r2SCAN molecular dynamics gives one impact of a neutral 25 eV F atom on adsorbate-free W(110) (incident along the normal, on a line that passes 0.87 Å from W at the top and 0.84 Å from W 2.1 Å below the top, slab at 0 K) (remark: one trajectory, not a mean) a max. F depth relative to the highest host atom (positive below, negative above) of -0.68 Å, a distance of closest approach between the projectile and any W atom of 1.30 Å and a highest single-atom tungsten recoil energy in the target of 4.43 eV.